Computed values

Within DFT (r2SCAN), Hf7TiO16 (hafnium titanium oxide) (P1) is found to have a VBM shift per unit temperature at 300 K excluding lattice expansion of 0.39 meV/K, a VBM ZPR (fixed lattice) of 261 meV and a VB edge energy shift ΔEv at 300 K excluding lattice expansion of 322 meV. Within DFT (r2SCAN), YOF (yttrium oxide fluoride) (P21/c) is found to have a VBM shift per unit temperature at 300 K excluding lattice expansion of 0.48 meV/K, a VBM ZPR (fixed lattice) of 346 meV and a VB edge energy shift ΔEv at 300 K excluding lattice expansion of 421 meV.